Calculated properties

[DFT-HSE06] Ta2Pt2GaAl (R3m): net magnetic moment μ = 0.00 μB per atom
[DFT-r2SCAN] Pt2AcSrP2 (No. 4): net magnetic moment μ = 0.00 μB per atom
[r2SCAN+rVV10] CdNdOBr3 (No. 164) (remark: 4f moments left out): net magnetic moment μ = 0.00 μB per atom
[r2SCAN+rVV10] Ba2GeP2 (No. 14): net magnetic moment μ = 0.00 μB per atom
[r2SCAN+rVV10] NaPF6 (No. 182): net magnetic moment μ = 0.00 μB per atom
[r2SCAN+rVV10] ZrIn2Cl6 (No. 162): net magnetic moment μ = 0.00 μB per atom
[r2SCAN+rVV10] VHgO3 (No. 12): net magnetic moment μ = 0.00 μB per atom
[r2SCAN+rVV10] Cd2Ba2As3 (No. 12): net magnetic moment μ = 0.00 μB per atom
[DFT-r2SCAN] OsNiSb4 (No. 14): net magnetic moment μ = 0.00 μB per atom
[r2SCAN+rVV10] CaOHI (No. 156): net magnetic moment μ = 0.00 μB per atom
[DFT-r2SCAN] Nb2Zr3Si3C (No. 40): net magnetic moment μ = 0.00 μB per atom
[DFT-r2SCAN] V3Sn (Cmcm): net magnetic moment μ = 0.00 μB per atom
[r2SCAN+D4] I2O5 (No. 14): net magnetic moment μ = 0.00 μB per atom
[DFT-r2SCAN] LiTlO2 (I41/amd): net magnetic moment μ = 0.00 μB per atom
[r2SCAN+rVV10] Na2UO4 (Cmmm): net magnetic moment μ = 0.00 μB per atom
[r2SCAN+rVV10] orthorhombic MgLiN: net magnetic moment μ = 0.00 μB per atom
[r2SCAN+rVV10] CuBiI (No. 166): net magnetic moment μ = 0.00 μB per atom
[DFT-r2SCAN] Zn6Ge3Se5S7 (No. 1): net magnetic moment μ = 0.00 μB per atom
[DFT-r2SCAN] Li4Cl (No. 141): net magnetic moment μ = 0.00 μB per atom
[DFT-r2SCAN] Cs2Ra2SnTe (P21/m): net magnetic moment μ = 0.00 μB per atom
[r2SCAN+rVV10] Mg4SbS2Br (No. 121): net magnetic moment μ = 0.00 μB per atom
[DFT-r2SCAN] Ti3Ca2O8 (No. 12): net magnetic moment μ = 0.00 μB per atom
[DFT-r2SCAN] NaCdSb (F-43m): net magnetic moment μ = 0.00 μB per atom
[DFT-r2SCAN] Heusler GaCu2Sc (No. 225): net magnetic moment μ = 0.00 μB per atom